Computed values

With HSE06, we obtain for the (100) SrScSb surface (P4/nmm) (4.5 Å film) a calculated band gap of 0.27 eV.